ωB97M-V//r2SCAN+rVV10 gives a full inhibitor layer of acetic acid (bound by AcOH + NH2* → C2H3O2* + NH3) on amorphous Si3N4 with 4.3 NH2 and 4.3 NH per 100 Å² of surface (1.16 nm² periodic slab, molecular surface concentration 4.3 nm⁻²) (remark: r2SCAN+rVV10 missed its lab check on layers' densities and losses; one patch of a glass that a learned potential made; the slab has a lower form) a mean reaction energy per molecule of -0.59 eV and a reaction energy of putting back the most weakly held molecule of -0.50 eV.

r2SCAN predicts that an O atom (bonded to 3 In; 3.04 Å from the defect) at interstitial H (charge -1; as H on metal; nearest metals In at 1.9 Å, In at 1.9 Å, In at 2.9 Å, Zn at 3.3 Å and Ga at 3.4 Å) in amorphous In-Ga-Zn oxide (In:Ga:Zn = 2:1:1) (remark: not checked against measurements; a learned potential made the glass; usually not the lowest form at this charge; without the cell's charged background, about 0.2 eV higher per unit of positive charge; with the core hole its sign may differ) has an initial-state O 1s binding-energy shift (relative to its element's mean in the defect-free film) of -0.61 eV and an initial-state O 1s binding-energy shift (relative to the same atom without the defect) of 0.23 eV.

HSE06 (partly with r2SCAN force constants) + T-matrix and Boltzmann transport predicts that a P_{Ga} center in wurtzite gallium(III) nitride (+2 charge state, 1 × 10²⁰ defects per cm³, excluding phonon scattering by free carriers) (remark: the same calculation in r2SCAN missed its lab check on dopants that give free carriers) has a mean phonon-defect scattering rate from the mass change alone (1 THz) of 0.013 ns⁻¹, a mean phonon-defect scattering rate from the mass change alone (1.5 THz) of 0.065 ns⁻¹, a mean phonon-defect scattering rate from the mass change alone (2 THz) of 0.20 ns⁻¹, a mean phonon-defect scattering rate from the mass change alone (3 THz) of 1.0 ns⁻¹, a mean phonon-defect scattering rate from the mass change alone (4 THz) of 3.7 ns⁻¹ and a mean phonon-defect scattering rate from the mass change alone (6 THz) of 30 ns⁻¹.

r2SCAN predicts that a Si dangling bond (backed by two Si and one Ge, a centre of the Pb family) near the interface of SiO2 on fully strained Si0.75Ge0.25(001) (a_∥ = a_Si) (0.9 Å into the Si0.75Ge0.25 from interface 1, total charge 0, reaction: Si-H + HF → Si-F + H2) (remark: one path at one site in one model; the products have a lower arrangement; only H's modes are counted; not checked against measurements) has a zero-point correction to the forward barrier (with hydrogen) of -0.128 eV, a zero-point correction to the forward barrier (with deuterium) of -0.090 eV, a zero-point correction to the reverse barrier (with hydrogen) of -0.012 eV, a zero-point correction to the reverse barrier (with deuterium) of -0.008 eV, a zero-point correction to the reaction energy (with hydrogen) of -0.116 eV and a zero-point correction to the reaction energy (with deuterium) of -0.082 eV.

ωB97M-V//ωB97X-D3(BJ) gives the VS⁻ + S dissociation channel of electron attachment to an isolated VS2 molecule (remark: not checked against measurements; unsure, as CCSD(T) disagrees; a ground state's spin is unsure; spin-contaminated) a thermochemical threshold energy at 0 K of 2.45 eV.

r2SCAN ΔSCF on r2SCAN+rVV10 geometries gives a C atom (in C4H11N2, which has no bond to the surface; bonded to 3 H and C) of reacted N,N'-dimethylacetamidine (turned into C4H11N2 (with H from the slab, with no bond to the surface)) on α-cristobalite SiO2(101) slab with single (Q3) silanols at a coverage of 4.9 nm⁻² (adsorbed at a surface density of 0.61 × 10¹⁴ per cm²) (remark: not checked against measurements; other products may be lower) a core-level C 1s binding-energy shift (relative to C bonded to 3 H and C in gaseous HMe-amd) of 0.73 eV, an initial-state part of the C 1s shift (relative to C bonded to 3 H and C in gaseous HMe-amd) of 1.36 eV and a final-state (screening) part of the C 1s shift (relative to C bonded to 3 H and C in gaseous HMe-amd) of -0.63 eV.

r2SCAN+rVV10 predicts that GaN (wurtzite), Sc content 33.3% of cation sites ((0001) film, ε_xx = ε_yy = +3%, single SQS cell (Ga32Sc16N48), single ferroelectric domain) (remark: this method missed its lab check) has a piezoelectric constant d33,f of a clamped film (along its normal) of 16.32 pm/V.

r2SCAN gives Sb substituting for N at an IDB*-type inversion domain boundary on (10-10) in indium(III) nitride in P63mc (charge state 0) a Bader charge of Sb (on the site nearest the fault plane) of -0.81 e, a distance from Sb to its nearest atom (on the site nearest the fault plane) of 2.603 Å, a Bader charge of Sb (far from the fault) of -0.75 e, a distance from Sb to its nearest atom (far from the fault) of 2.615 Å and a relaxation volume (far from the fault) of 25.9 Å³.

CCSD(T)//ωB97X-D3(BJ) predicts that the gas-phase dissociative ionization e⁻ + Te(OH)(OEt) → Te(OEt) + OH⁺ + 2 e⁻ (remark: not checked against measurements) has a thermochemical threshold energy at 0 K of 15.84 eV.

HSE06 on r2SCAN geometries gives a Zn atom (neighbours O at 1.92, 1.94, 1.97 and 2.02 Å; nearest metal Zn at 2.93 Å; 4.67 Å from the defect) at an O vacancy (charge +1; the missing O was bonded to 3 Ga; nearest metals Ga at 1.7 Å, Ga at 2.7 Å, Ga at 3.2 Å, Zn at 3.3 Å and Zn at 3.4 Å) in a-In–Ga–Zn–O with cation ratio In:Ga:Zn = 1:2:1 (remark: a learned potential made the glass; this form is never the stable one in HSE06) a net s spin on the atom (in its PAW sphere) of 0.003 electrons, a net p spin on the atom (in its PAW sphere) of 0.003 electrons and a net d spin on the atom (in its PAW sphere) of 0.001 electrons.

r2SCAN+rVV10 gives Al0.75Sc0.25N (wurtzite), La content 16.7% of cation sites ((0001) epitaxial film, +1% biaxial strain, alloy modeled by one Al28Sc12La8N48 SQS) a mean Born effective charge of N (perpendicular to c) of -2.97 e and a mean Born effective charge of N (along c) of -3.09 e.

HSE06 ΔSCF gives a Ga atom (bonded to 4 O at 1.79 to 1.89 Å; 2.5 Å from the defect's centre; 0.7 Å into the amorphous In3GaZn2O8 from the interface) at an O vacancy with added H (charge +3; 2.2 Å into the amorphous In3GaZn2O8 from the interface) in a stack of amorphous In3GaZn2O8 capped with amorphous Al2O3 (remark: atoms' shifts narrowly missed their lab check; one small model of the interface; includes a wider rearrangement of the stack; atoms move off their sites; the passivant doesn't stay bonded at the defect) a core-level Ga 2p binding-energy shift (relative to the mean line inside the amorphous In3GaZn2O8 without the defect) of 0.26 eV.

r2SCAN-D4//ωB97X-D3(BJ) predicts that the unimolecular decomposition of SiFBrI(g) to SiFBr(g) and I(g) (remark: not checked against measurements) has a bond dissociation energy at 0 K of 1.64 eV.

DD-RSH-CAM predicts that Y on B's site in zinc-blende BP in F-43m has a zero phonon line (electron capture at charge +1) of 1.10 eV, a relaxation energy (electron capture at charge +1) of 0.13 eV, a mean phonon energy (electron capture at charge +1) of 52 meV, a lower bound on the Huang Rhys factor (electron capture at charge +1) of 2.6, a classical barrier to nonradiative capture (electron capture at charge +1) of 1.74 eV and an emission peak if radiative (electron capture at charge +1) of 0.97 eV.

ωB97X-D3(BJ) predicts that the addition MoO2Br2(g) + HCHO(g) → Mo(HCOO)(OH)Br2(g) has a transition-state entropy at 298 K and 1 bar (relative to the separated reactants, singlet path, step 2 of 2) of -187.7 J/(mol K) and a zero-point contribution to the transition-state enthalpy (relative to the separated reactants, singlet path, step 2 of 2) of 3.4 kJ/mol.

r2SCAN predicts that an O atom (bonded to 1 In, 1 Ga and 1 Zn; 3.27 Å from the defect) at interstitial H (charge -1; as a hydroxyl; nearest metals Ga at 2.5 Å, Zn at 2.7 Å, In at 2.8 Å, In at 3.1 Å and In at 3.1 Å) in reduced-density amorphous InGaZnO4 (ρ = 4.75 g cm⁻³) (remark: such values missed their lab check; a learned potential made the glass; metals trap two of the electrons, and in HSE06 such forms are almost never as stable as charge +1; includes a lasting rearrangement of the glass) has a quadrupole coupling C_Q of ¹⁷O of 5.90 MHz and a field-gradient asymmetry η of 0.82.